First-principles data

## cobalt disilicide (Fm-3m, No. 225), randomly located silicon vacancy defects (V_Si), 12.1 per 100 lattice sites, i.e. 18% of the Si sublattice, ferromagnetic initialization
GGA-PBEsol results
remark: the lattice partly rebuilt itself on relaxing; a cell changed shape, which a film might not allow; not fully relaxed
rough share of the projected density of states at the Fermi level (on Co): 84 %
rough share of the projected density of states at the Fermi level (on Si): 16 %

## nickel monosilicide (Pnma, No. 62), Mg randomly substituted for Si, concentration 24% on the silicon sublattice, 12.0 per 100 sites overall
r²SCAN on PBEsol geometries results
remark: a cell changed shape, which a film might not allow
rough share of the projected density of states at the Fermi level (on Ni): 85 %
rough share of the projected density of states at the Fermi level (on Si): 13 %
rough share of the projected density of states at the Fermi level (on Mg): 2 %